Calculations on Sn₂Sr₅P₆ (Pbam, #55) with r2SCAN with spin–orbit coupling yield a valence spin splitting of 0.00 meV, a valence spin splitting coefficient α of 0.00 eV Å, a conduction spin splitting of 0.00 meV and a conduction spin splitting coefficient α of 0.00 eV Å.

Calculations on CsRbWS4 (P21/m) with r2SCAN with spin–orbit coupling yield a valence spin splitting of 0.00 meV, a valence spin splitting coefficient α of 0.00 eV Å, a conduction spin splitting of 0.00 meV and a conduction spin splitting coefficient α of 0.00 eV Å.

Calculations on K₂SBr₂Cl₄ (I4/m, #87) with r2SCAN with spin–orbit coupling yield a valence spin splitting of 0.00 meV, a valence spin splitting coefficient α of 0.00 eV Å, a conduction spin splitting of 0.00 meV and a conduction spin splitting coefficient α of 0.00 eV Å.

Calculations on MgCs₂S₂ (Ibam, #72) with r2SCAN with spin–orbit coupling yield a valence spin splitting of 0.00 meV, a valence spin splitting coefficient α of 0.00 eV Å, a conduction spin splitting of 0.00 meV and a conduction spin splitting coefficient α of 0.00 eV Å.

With r2SCAN with spin–orbit coupling, we obtain for C₁₆H₁₂F₅NO₂ (P2₁, #4) a valence spin splitting of 0.00 meV and a conduction spin splitting of 0.00 meV.

Calculations on Ge₃Se₂I₂ (C2/m, #12) with r2SCAN with spin–orbit coupling yield a valence spin splitting of 0.00 meV, a valence spin splitting coefficient α of 0.00 eV Å, a conduction spin splitting of 0.00 meV and a conduction spin splitting coefficient α of 0.00 eV Å.

Calculations on Ga₂PdBr₄Cl₄ (C2/m, #12) with r2SCAN with spin–orbit coupling yield a valence spin splitting of 0.00 meV, a valence spin splitting coefficient α of 0.00 eV Å, a conduction spin splitting of 0.00 meV and a conduction spin splitting coefficient α of 0.00 eV Å.

Calculations on RbTlThBr6 (P-31c) with r2SCAN with spin–orbit coupling yield a valence spin splitting of 0.00 meV, a valence spin splitting coefficient α of 0.00 eV Å, a conduction spin splitting of 0.00 meV and a conduction spin splitting coefficient α of 0.00 eV Å.

With r2SCAN with spin–orbit coupling, we obtain for BiIn3S6 (P21/m) a valence spin splitting of 0.00 meV, a valence spin splitting coefficient α of 0.00 eV Å, a conduction spin splitting of 0.00 meV and a conduction spin splitting coefficient α of 0.00 eV Å.

Calculations on Cs2NaLiTe2 (P-4m2) with r2SCAN with spin–orbit coupling yield a valence spin splitting of 0.00 meV and a conduction spin splitting of 0.00 meV.

With r2SCAN with spin–orbit coupling, we obtain for Cd₂LiK₃H₈ (P3̄m1, #164) a valence spin splitting of 0.00 meV, a valence spin splitting coefficient α of 0.00 eV Å, a conduction spin splitting of 0.00 meV and a conduction spin splitting coefficient α of 0.00 eV Å.

Calculations on PbFrAs (R3m, #160) with r2SCAN with spin–orbit coupling yield a valence spin splitting of 200 meV, a conduction spin splitting of 460 meV and a conduction spin splitting coefficient α of 2.2 eV Å.

With r2SCAN with spin–orbit coupling, we obtain for CsTe4 (P21/c) a valence spin splitting of 0.00 meV, a valence spin splitting coefficient α of 0.00 eV Å, a conduction spin splitting of 0.00 meV and a conduction spin splitting coefficient α of 0.00 eV Å.

With r2SCAN with spin–orbit coupling, we obtain for Bi₂Tl₂CsCl₉ (P3̄m1, #164) a valence spin splitting of 0.00 meV, a valence spin splitting coefficient α of 0.00 eV Å, a conduction spin splitting of 0.00 meV and a conduction spin splitting coefficient α of 0.00 eV Å.

With r2SCAN with spin–orbit coupling, we obtain for TlBr (Cmcm, #63) a valence spin splitting of 0.00 meV, a valence spin splitting coefficient α of 0.00 eV Å, a conduction spin splitting of 0.00 meV and a conduction spin splitting coefficient α of 0.00 eV Å.

Calculations on SrRbCl₃ (Pnma, #62) with r2SCAN with spin–orbit coupling yield a valence spin splitting of 0.00 meV, a valence spin splitting coefficient α of 0.00 eV Å, a conduction spin splitting of 0.00 meV and a conduction spin splitting coefficient α of 0.00 eV Å.

With r2SCAN with spin–orbit coupling, we obtain for Na₃PS₃ (P2₁3, #198) a valence spin splitting of 11 meV, a valence spin splitting coefficient α of 0.14 eV Å and a conduction spin splitting of 1 meV.

With r2SCAN with spin–orbit coupling, we obtain for K₂SbF₅ (P2₁/c, #14) a valence spin splitting of 0.00 meV, a valence spin splitting coefficient α of 0.00 eV Å, a conduction spin splitting of 0.00 meV and a conduction spin splitting coefficient α of 0.00 eV Å.

Calculations on PtLi₂PoO₆ (Pnn2, #34) with r2SCAN with spin–orbit coupling yield a valence spin splitting of 25 meV, a valence spin splitting coefficient α of 0.16 eV Å, a conduction spin splitting of 8 meV and a conduction spin splitting coefficient α of 0.20 eV Å.

With r2SCAN with spin–orbit coupling, we obtain for scheelite-type AgIO₄ a valence spin splitting of 0.00 meV, a valence spin splitting coefficient α of 0.00 eV Å, a conduction spin splitting of 0.00 meV and a conduction spin splitting coefficient α of 0.00 eV Å.

Calculations on Ga₄TeSe₃ (P6₃mc, #186) with r2SCAN with spin–orbit coupling yield a valence spin splitting of 0.00 meV, a conduction spin splitting of 0.00 meV and a conduction spin splitting coefficient α of 0.07 eV Å.

Calculations on C₁₂H₁₆Br₂ (P2₁/c, #14) with r2SCAN with spin–orbit coupling yield a valence spin splitting of 0.00 meV, a valence spin splitting coefficient α of 0.00 eV Å, a conduction spin splitting of 0.00 meV and a conduction spin splitting coefficient α of 0.00 eV Å.

With r2SCAN with spin–orbit coupling, we obtain for C₅H₁₀BrN₃O (P1̄, #2) a valence spin splitting of 0.00 meV, a valence spin splitting coefficient α of 0.00 eV Å, a conduction spin splitting of 0.00 meV and a conduction spin splitting coefficient α of 0.00 eV Å.

Calculations on CuRb₅P₂ (R3̄m, #166) with r2SCAN with spin–orbit coupling yield a valence spin splitting of 0.00 meV, a valence spin splitting coefficient α of 0.00 eV Å, a conduction spin splitting of 0.00 meV and a conduction spin splitting coefficient α of 0.00 eV Å.